With HSE06, we obtain for Cd substituting for Ag (site 2 of 2) in MgAg6Bi (space group P-6m2) (1 in 18) an average DOS within approximately ±0.4 eV of the Fermi level of 0.292 states/eV per atom.

With rVV10, we obtain for selenium replacing tellurium (SeTe) (site 3 of 3) in Pt3SnS5Te3 (space group #1) (substitution level 1/6) an average DOS within approximately ±0.4 eV of the Fermi level of 0.223 states/eV per atom.